Simulation summary

We ran r2SCAN with HSE06 band edges on a missing fluorine atom in Sb3O4F (space group P21/c) (in the growth that favours it most) and found that its formation energy with Fermi level in mid gap is 0.71 eV.
When interstitial lithium in Li8N2Te (space group I41md) (in the growth that favours it most) is calculated with r2SCAN with HSE06 band edges, the formation energy with Fermi level in mid gap is 0.88 eV.
When interstitial oxygen in BaMg(CO3)2 (space group R-3c) (in the growth that favours it most) is calculated with r2SCAN with HSE06 band edges (remark: further charges may be stable), the formation energy with Fermi level in mid gap is 1.77 eV.
We ran r2SCAN+rVV10 with HSE06 band edges on interstitial sulfur in 1T-HfS2 (space group P-3m1) (in the growth that favours it most) and found that its formation energy with Fermi level in mid gap is 1.53 eV.
We ran r2SCAN+rVV10 with HSE06 band edges on strontium on the potassium site in CsK2Sb (space group Fm-3m) (in the growth that favours it most) (remark: further charges may be stable) and found that its formation energy with Fermi level in mid gap is 0.13 eV.
We ran r2SCAN+rVV10 with HSE06 band edges on a copper-on-silver antisite in AgCu2TaSe4 (space group P-42m) (in the growth that favours it most) and found that its formation energy with Fermi level in mid gap is 0.12 eV.
When an indium-on-zinc antisite in AgZnInSe3 (space group Cm) (in the growth that favours it most) is calculated with r2SCAN+rVV10 with HSE06 band edges, the formation energy with Fermi level in mid gap is 0.10 eV.
We ran r2SCAN with HSE06 band edges on interstitial H in CaZr2TeO8 (space group Cmmm) (in the growth that favours it most) (remark: further charges may be stable) and found that its formation energy with Fermi level in mid gap is 0.04 eV.
We ran r2SCAN+rVV10 with HSE06 band edges on antimony on the tellurium site in Bi2Te3 (space group C2/m) (site 4i at 0.43 0 0.14, in the growth that favours it most) and found that its formation energy with Fermi level in mid gap is 0.71 eV.
When arsenic on the selenium site in fischesserite Ag3AuSe2 (in the growth that favours it most) is calculated with r2SCAN with HSE06 band edges, the formation energy with Fermi level in mid gap is 0.88 eV.
We ran r2SCAN+rVV10 with HSE06 band edges on a selenium-on-sulfur antisite in ordered MoSe1.5S0.5 (space group P3m1) (in the growth that favours it most) and found that its formation energy with Fermi level in mid gap is -0.07 eV.
When oxygen on the nitrogen site in Ca2ZnN2 (space group I4/mmm) (in the growth that favours it most) is calculated with r2SCAN with HSE06 band edges, the formation energy with Fermi level in mid gap is 0.84 eV.